Computed values

ZrRh$_2$Pt (P4/mmm) | r²SCAN | electric field gradient V$_{zz}$ at Pt: -8.46 ×10²¹ V/m² | (V$_{xx}$ − V$_{yy}$)/V$_{zz}$ at the Pt site: 0.00
Mg2Co3MnS8 (R-3m) | r²SCAN with spin–orbit coupling | orbital moment per Mn atom (M ∥ c): 0.002 μ_B | Mn orbital moment for magnetization along the a axis: 0.002 μ_B
RbAuPo (Pmma) | r²SCAN+rVV10 | magnitude of C$_Q$(Au): 479 MHz | highest-frequency Au NQR line: 256 MHz
Ti2IrPt (P4/mmm), 193Ir Mössbauer spectrum | r²SCAN | Mössbauer quadrupole splitting of iridium: 0.69 mm/s | electric field gradient V$_{zz}$ at Ir: 4.44 ×10²¹ V/m² | (V$_{xx}$ − V$_{yy}$)/V$_{zz}$ at the Ir site: 0.00
ordered Mg$_{1.5}$Zn$_{3.5}$Au (R$\bar{3}$m), Au-197 Mossbauer data | r²SCAN | Mössbauer quadrupole splitting of gold: -0.71 mm/s | electric field gradient V$_{zz}$ at Au: -6.69 ×10²¹ V/m² | (V$_{xx}$ − V$_{yy}$)/V$_{zz}$ at the Au site: 0.00
YCo2Ga (Pmma) | r²SCAN with spin–orbit coupling | μ$_{orb}$ of Y (spins ∥ b): -0.018 μ_B | μ$_{orb}$ of Ga (spins ∥ b): 0.000 μ_B | Y orbital moment for magnetization along the a axis: -0.007 μ_B | Ga orbital moment for magnetization along the a axis: -0.004 μ_B
Na$_2$MgPaSe$_4$ (P2/m) | r²SCAN+rVV10 | nearest-neighbour Mg–Se distance: 2.80 Å | nearest-neighbour Pa–Se distance: 2.83 Å | nearest-neighbour Na–Se distance: 2.97 Å
HfCoRu$_2$C (P4/mmm) | r²SCAN with spin–orbit coupling | orbital moment per Hf atom (M ∥ c): -0.010 μ_B | orbital moment per C atom (M ∥ c): 0.003 μ_B | Co orbital moment for magnetization along the a axis: 0.020 μ_B | C orbital moment for magnetization along the a axis: -0.001 μ_B